Computed values

crystal & space group & case & functional & remark & result \\
\hline
Hf₂VW & Fm-3m, cubic & - & PET-OMat-S (machine-learned potential) & - & longitudinal acoustic velocity (polycrystalline average) 3.781 km/s; S-wave velocity of the polycrystalline material 1.777 km/s; elastic Debye temperature θ_D 225.0 K \\
Ba₃In₂O₆ & I4/mmm, tetragonal & -1% uniaxial strain along [110] & optB88-vdW & - & calculated minimum direct energy gap 1.443 eV \\
Al₂NP & P3m1, trigonal & -1% biaxial strain in the (0001) plane & PBEsol & - & lowest q = 0 optical phonon frequency ν_opt (minus sign if imaginary) 72.32 1/cm \\
HfSnSe2Te2 & C2/m & +2% biaxial strain in the (100) plane & rev-vdW-DF2 & - & mean density of states in a window of roughly ±0.2 eV centred on E_F 0.486 states/eV per atom; strain energy per atom 2.614 meV/atom; average of the two in-plane principal stresses (tension taken as positive) 0.881 GPa \\
CN₂Zr₄ & I-4m2, tetragonal & on the lattice of Nb4CN2 & SOGGA & - & mean density of states in a window of roughly ±0.2 eV centred on E_F 0.585 states/eV per atom \\
WVC2 & R-3m & - & HISS+SOC & - & average volume per atom 9 Å3/atom \\
Ga₃LaNi & I4mm, tetragonal & - & SOGGA & - & lowest q = 0 optical phonon frequency ν_opt (minus sign if imaginary) 85.00 1/cm \\
AlCuHfNi & F-43m, cubic & - & RPA@r2SCAN & - & E_f -0.5 eV atom⁻¹ \\
BCl₃ & P6₃/m, hexagonal & at 4 GPa & HSE06+BSE & - & binding energy of the first direct exciton 2.397 eV; photon energy of the first optically allowed exciton resonance 5.131 eV; refractive index at λ = 589 nm from the Bethe–Salpeter equation 1.910 \\
AlLaTe₂ & Pm, monoclinic & - & LDA & without LO-TO splitting & top zone-centre optical mode 285 1/cm \\
ScAsO4 & I41/a & - & MACE-MPA-0 (machine-learned potential) & - & G_Hill 57.72 GPa; Hill-averaged Young's modulus 154.0 GPa; elastic stiffness coefficient c11 304.0 GPa; elastic stiffness coefficient c12 128.3 GPa; elastic stiffness coefficient c13 100.2 GPa; elastic stiffness coefficient c33 181.4 GPa \\
BiPtTe & Pmn2₁, orthorhombic & +2.4% uniaxial strain along [001] & HSE06 & without LO-TO splitting & top zone-centre optical mode 157 1/cm \\